With HSE06 on r2SCAN geometries, we obtain for an O atom (bonded to 3 In and 1 Zn at 2.04 to 2.19 Å) in amorphous In-Zn-O with In:Zn = 5:1 (pristine, quenched model 4) (remark: such values missed their lab check; a learned potential made the glass) a nuclear quadrupole coupling constant C_Q of ¹⁷O of 2.38 MHz.
With r²SCAN, we obtain for an O atom (bonded to 1 In and 3 Zn at 1.96 to 2.17 Å) in amorphous In-Ga-Zn oxide (In:Ga:Zn = 1:1:4) (defect-free, quenched sample 6) (remark: such values missed their lab check; a learned potential made the glass; the sign means little, as η is near 1) a nuclear quadrupole coupling constant C_Q of ¹⁷O of -2.39 MHz and an electric field gradient asymmetry parameter of 0.94.
Calculations on an O atom (neighbours Ga at 1.94 Å (which has 3 O), In at 2.05 Å (4 O), In at 2.30 Å (6 O), In at 2.33 Å (6 O); 3.17 Å from the defect) at an O vacancy holding one H (charge -1; as H on metal; the missing O was bonded to 2 In, 1 Ga and 1 Zn; nearest metals In at 1.7 Å, Ga at 1.8 Å, Zn at 2.3 Å, In at 2.5 Å and Zn at 3.8 Å) in amorphous In-Ga-Zn oxide (In:Ga:Zn = 4:1:1) with LAK on r2SCAN geometries (remark: such values missed their lab check; a learned potential made the glass; metals trap two of the electrons, and in HSE06 such forms are almost never as stable as charge +1) yield a nuclear quadrupole coupling constant C_Q of ¹⁷O of -4.72 MHz and an electric field gradient asymmetry parameter of 0.36.
Calculations on an O atom (bonded to 1 In, 2 Ga and 1 Zn at 1.88 to 2.23 Å) in amorphous In-Ga-Zn oxide (In:Ga:Zn = 1:3:6) (defect-free, quenched sample 6) with r²SCAN (remark: such values missed their lab check; a learned potential made the glass) yield a nuclear quadrupole coupling constant C_Q of ¹⁷O of -1.62 MHz and an electric field gradient asymmetry parameter of 0.39.